G0W0 from HSE06 run on triclinic AgRb2AsS4 (space group P-1) finished: least direct gap by G0W0 from HSE06 = 3.61 eV, excess of the least direct gap over the band gap by G0W0 from HSE06 = 0.06 eV